Q: What does rSCAN give for the (11-20) surface of GaAlPSb (R3m) (8.2 Å film)?
A: The conduction band minimum below the vacuum level is 4.2 eV.

Task: estimate the DFT (PBEsol) result for the CoPtAuCu(110) surface (Pmm2, No. 25) (8.9 Å film) (remark: doubtful).
Answer: near-E_F spin polarization -70.85 %

Task: estimate the PBE+D3(BJ) result for a sheet of PtSSe (P21/m) (3 layers).
Answer: mean nearest-neighbour distance 2.432 Å, vertical height h between the lowest and highest atoms 12.37 Å and average spacing between neighboring layers 4.873 Å

Q: What does DFT (PBE) give for Li₄GeS₂O₂ (Cmcm, No. 63) (remark: doubtful: the cell and its end members may not have kept one structure)?
A: The mixing enthalpy with respect to Cmcm Li₄GeO₄ and Cmcm Li₄GeS₄ is 84.13 meV atom⁻¹.